compound	method	remark	result
Ba3Au/HfO2	r2SCAN	a learned potential made the glass	vacuum work function of the separated metal slab 2.31 eV
Ir3Bi/HfO2	r2SCAN	a learned potential made the glass	vacuum work function of the separated metal slab 3.86 eV; unrelaxed work of adhesion 0.231 J/m^2
PtRe/ZrO2	r2SCAN	a learned potential made the glass	vacuum work function of the separated metal slab 4.81 eV; unrelaxed work of adhesion 2.01 J/m^2
Au3Hf/ZrO2	r2SCAN	a learned potential made the glass	vacuum work function of the separated metal slab 4.07 eV; unrelaxed work of adhesion 2.20 J/m^2
PbW/Al2O3	r2SCAN	a learned potential made the glass	vacuum work function of the separated metal slab 3.95 eV; unrelaxed work of adhesion 0.253 J/m^2
Pt3Au/HfSiO4	r2SCAN	a learned potential made the glass	vacuum work function of the separated metal slab 5.30 eV; unrelaxed work of adhesion 0.596 J/m^2
AlV/ZrO2	r2SCAN	a learned potential made the glass	vacuum work function of the separated metal slab 4.12 eV; unrelaxed work of adhesion 2.27 J/m^2
Pd3Hf on amorphous ZrO2	r2SCAN	a learned potential made the glass	vacuum work function of the separated metal slab 4.25 eV; unrelaxed work of adhesion 1.93 J/m^2
Ba3Ti/HfO2	r2SCAN	a learned potential made the glass	vacuum work function of the separated metal slab 2.40 eV
AlSr/HfO2	r2SCAN	a learned potential made the glass	vacuum work function of the separated metal slab 2.59 eV; unrelaxed work of adhesion 2.07 J/m^2
HfV/ZrO2	r2SCAN	a learned potential made the glass	vacuum work function of the separated metal slab 3.63 eV; unrelaxed work of adhesion 4.36 J/m^2
Pt3Cu/HfSiO4	r2SCAN	a learned potential made the glass	vacuum work function of the separated metal slab 4.99 eV; unrelaxed work of adhesion 0.968 J/m^2
MoTa/Al2O3	r2SCAN	a learned potential made the glass	vacuum work function of the separated metal slab 4.00 eV; unrelaxed work of adhesion 2.68 J/m^2
PtSn on amorphous HfO2	r2SCAN	a learned potential made the glass	vacuum work function of the separated metal slab 4.34 eV; unrelaxed work of adhesion 0.583 J/m^2
PdPt/ZrO2	r2SCAN	a learned potential made the glass	vacuum work function of the separated metal slab 4.97 eV; unrelaxed work of adhesion 1.31 J/m^2
PtRh/Al2O3	r2SCAN	a learned potential made the glass	vacuum work function of the separated metal slab 5.05 eV; unrelaxed work of adhesion 1.22 J/m^2